Simulation summary

BLYP gives V2AlZn5 (space group C222) (remark: doubtful: it includes the strain energy of another functional's geometry) an energy of mixing from VAl3 and VZn3 in the I4/mmm structure of 31.38 meV/atom.